DFT results

r²SCAN+rVV10//rev-vdW-DF2 gives the reaction Al(CH3)3* → Al(CH3)2* + CH3* on Al-terminated γ-TiAl(110) precovered with 17.5 Al per nm² (periodic surface cell of 1.37 square nanometres) (remark: the same calculation in rev-vdW-DF2 missed its lab check on clean surfaces' barriers; the slab's lower magnetic state isn't used) a transition-state energy relative to the gas-phase reactant of -0.87 eV and a coverage-induced shift of the transition-state energy from its clean-surface value, both relative to the gas phase of 0.30 eV.
r²SCAN+rVV10//rev-vdW-DF2 gives SiH3Cl_ad on the CoSi(100) facet terminated by both Co and Si and already bearing PF3 at a surface density of 4.3 nm⁻² (periodic surface cell of 1.17 square nanometres) (remark: the same calculation in rev-vdW-DF2 missed its lab check on clean surfaces; it may split as it lands; the slab's lower magnetic state isn't used) a binding energy to the surface (negative if bound) of -1.32 eV and an E_ads − E_ads(clean surface), positive if weaker of 0.46 eV.
TASK on r²SCAN geometries predicts that heavily Hf-doped α-Ga2O3 (R-3c), [Hf] = 6.5×10²⁰ cm⁻³ (1.56% of Ga sites) (periodically repeated neutral dopants, lattice constants fixed at the undoped r2SCAN values, no SOC) (remark: the same calculation in HSE06 missed its lab check) has a Fermi energy referenced to the VBM of 5.425 eV, a conduction-electron optical mass m_opt of 0.392 m_0 and an unscreened Drude plasma energy of 1.51 eV.
r²SCAN+rVV10 predicts that polar orthorhombic (Pca21) ZrO2 with Sn on 6.25% of the cation sites ((111) film at +2% biaxial strain, one quasi-random Zr30Sn2O64 cell, single domain, axis 1 the long one and 3 along the polarization as counted from fluorite) (remark: not checked against measurements) has an elastic tensor component C11 of 247 GPa, an elastic tensor component C22 of 357 GPa, an elastic tensor component C33 of 358 GPa, an elastic tensor component C23 of 107 GPa, an elastic tensor component C13 of 56 GPa and an elastic tensor component C12 of 83 GPa.
DFT-r2SCAN predicts that Pd on Ga's site in CuAu-ordered GaAlAs2 [P-4m2] (an ordered alloy) (remark: this charge state isn't settled) has a net atomic charge of Pd from Bader analysis, defect charge state +1 of -0.04 e, a net atomic charge of Pd from Bader analysis, defect charge state 0 of -0.08 e and a net atomic charge of Pd from Bader analysis, defect charge state -1 of -0.08 e.
HSE06 on r²SCAN geometries predicts that an O atom (bonded to 1 In and 2 Ga; 3.64 Å from the defect) (the higher in coupling of 2 such) at interstitial H (charge -1; as a hydroxyl; nearest metals Ga at 2.2 Å, In at 2.6 Å, Ga at 2.8 Å, Ga at 2.8 Å and Ga at 3.1 Å) in amorphous indium-gallium oxide (1:5 In:Ga) (remark: such values missed their lab check; a learned potential made the glass; metals trap two of the electrons, and in HSE06 such forms are almost never as stable as charge +1; includes a lasting rearrangement of the glass) has a ¹⁷O quadrupolar coupling constant C_Q of 6.69 MHz.
r²SCAN+rVV10 gives the reaction B-C + HBr → B-Br + H-C of one molecule with one B-C bond in amorphous SiBCN with 8% H (modelled as Si28B24N54C8H10) (at one 1.61 Å bond picked for a low transition state and for a low product, with the attacked B bonded to 2 N and 1 C, and the leaving C to 4 B at angles of 109°, 111° and 118° to the bond, at the transition state) (remark: the glass is a bond-switching model) an imaginary vibrational frequency with the remaining glass atoms frozen of 1011 cm-1, an internuclear distance r between the attacked boron and the leaving carbon of 1.84 Å, a B(attacked)–Br(molecule) distance of 2.46 Å, an interatomic distance between the reacting molecule's Br and the migrating H of 1.79 Å and a r(leaving C···transferred H) of 1.71 Å.
r²SCAN on HSE06 geometries predicts that a magnesium substitutional on gallium paired with a phosphorus substitutional on nitrogen (Mg_Ga–P_N) in GaN (gallium nitride) (charge 0, spin 1/2, about C3v symmetry, nucleus: Ga with 4 N at 1.91 to 1.96 Å, 3.74 Å from the atom with the most spin, mean of 6 alike) (remark: the isotropic part lacks core polarization; in a test radical the isotropic part was over 25% off the all-electron value) has a gallium-69 contact hyperfine constant of -9.90 MHz and a ⁶⁹Ga anisotropic hyperfine parameter b (A∥ = a + 2b) of 0.31 MHz.